Calculated properties

When a Ga dangling bond (two As and one O neighbours) near the interface of Al₂O₃ on Ga-terminated GaAs(001) (0.7 Å into the GaAs from interface 1, the upper cation-terminated (001) face of GaAs against Al2O3) is calculated with r²SCAN (remark: one site in one model; shallow levels aren't counted), the q(EF = E_VBM), GaAs is 1 e and the stable defect charge state at EF = EC of GaAs is 0.00 e.